Rb2TcF6 in P-3m1, neutral F interstitial, 27-atom cell by r2SCAN+D3(BJ) (remark: doubtful: the average over energy may be far from the value at the Fermi level itself, and can even change the other way) => mean density of states in a window of roughly ±0.4 eV centred on E_F 0.792 states/eV per atom
hafnium palladium bismuth antimonide (Hf₃Pd₄Bi₂Sb₂) in Fmm2, neutral Pd monovacancy (VPd), 33-atom cell by HSE06 hybrid DFT => calculated widest band gap in the vicinity of the Fermi level 0.244 eV, calculated occupied-unoccupied gap 0.244 eV